Computed values

Li4GaIrO6 in C2 by r2SCAN meta-GGA -> magnitude of C_Q(Ir) 372 MHz, highest-frequency Ir NQR line 186 MHz
Au1 Ti2 Zn1 in Pmmm, No. 47 by r2SCAN meta-GGA -> magnitude of C_Q(Au) 225 MHz, highest-frequency Au NQR line 115 MHz
TiIr4Zn3 in I4/mmm by r2SCAN meta-GGA -> magnitude of C_Q(Ir) 48.8 MHz, highest-frequency Ir NQR line 24.7 MHz
LiAc4AuO8 in Cmmm by r2SCAN meta-GGA -> magnitude of C_Q(Au) 281 MHz, highest-frequency Au NQR line 140 MHz